According to PET-OMat-S (machine-learned potential), Ta2NbGe3Si3 (C2) (+1% uniaxial strain along [100]) has a strain energy of 1.234 meV per atom and a uniaxial tensile stress (negative in compression) of 2.507 GPa.

At the DFT (PBEsol) level, NaSi2N3 (Cmc21, no. 36) (+2.25% [100]/[001] shear strain) shows a strain energy of 1.491 meV per atom and a shear stress σs of 2.001 GPa.

At the PET-OMAD-S (machine-learned potential) level, C54-TiSi2 ((001) biaxial strain, ε = +1.5%) shows a strain energy of 5.362 meV per atom and an avg. in-plane stress (+ = tension) of 4.051 GPa.

According to PET-MAD-S 1.6+D3(BJ) (machine-learned potential), ordered W0.75Mo0.25S2 (Imm2, no. 44) (-3% [100] uniaxial strain) has a strain energy of 12.85 meV per atom and a uniaxial tensile stress (negative in compression) of -7.666 GPa.

According to PET-OMAD-S (machine-learned potential), AlB2-type YSi2 (+3% biaxial (0001) strain at constant perpendicular cell length) has a strain energy of 21.35 meV per atom and an avg. in-plane stress (+ = tension) of 5.846 GPa.

According to PBE+D3(BJ), GaN ((11-20) biaxial strain, ε = -1.5%) has a strain energy of 6.419 meV per atom and an avg. in-plane stress (+ = tension) of -5.666 GPa.

At the DFT (PBE) level, α-quartz SiO2 (P3221) (-2% biaxial strain in the (0001) plane) shows a strain energy of 3.346 meV per atom and an avg. in-plane stress (+ = tension) of -1.687 GPa.

At the MACE-MPA-0 (machine-learned potential) level, rocksalt GeSe ((001) biaxial strain, ε = -1.5%) shows a strain energy of 5.655 meV per atom and an avg. in-plane stress (+ = tension) of -2.748 GPa.

According to Stillinger-Weber (force field), Cd3S2Se (P3m1, no. 156) ((0001) biaxial strain, ε = -3%) has a strain energy of 19.63 meV per atom and an avg. in-plane stress (+ = tension) of -4.209 GPa.

At the PET-MAD-S 1.6 (machine-learned potential) level, ordered PtGe0.5Si0.5 (Pmn21, no. 31) ((010) biaxial strain, ε = -1.5%) shows a strain energy of 4.306 meV per atom and an avg. in-plane stress (+ = tension) of -3.055 GPa.

According to DFT (PBEsol), a sheet of WMo3O12 (+1% uniaxial strain in its plane, at right angles to a shortest lattice vector) has a strain energy of 0.757 meV per atom and a 2D uniaxial stress σ (positive in tension) of 1.929 N/m.

At the WC level, ordered Hg0.2Zn0.8S0.6Se0.4 (Cm, no. 8) (+2% biaxial (0001) strain at constant perpendicular cell length) shows a strain energy of 7.787 meV per atom and an avg. in-plane stress (+ = tension) of 2.667 GPa.

According to DFT (PBEsol), ordered Ge0.25Si0.75O2 (P-4, no. 81) ((001) biaxial strain, ε = +0.5%) has a strain energy of 0.097 meV per atom and an avg. in-plane stress (+ = tension) of 0.205 GPa.

According to PET-OMat-S (machine-learned potential), ordered Ge0.7Si0.3 (R3m, no. 160) ((10-10) biaxial strain, ε = -1.6%) has a strain energy of 5.618 meV per atom and an avg. in-plane stress (+ = tension) of -2.525 GPa.

According to DFT (PBE), Sn2GeSeTe2 (P-3m1) (-0.5% biaxial strain in the (10-10) plane) has a strain energy of 0.466 meV per atom and an avg. in-plane stress (+ = tension) of -0.434 GPa.

According to MACE-MPA-0 (machine-learned potential), CdIn2Se4 (P-42m) (+1% biaxial strain in the (001) plane, other dimensions held) has a strain energy of 1.249 meV per atom and an avg. in-plane stress (+ = tension) of 0.640 GPa.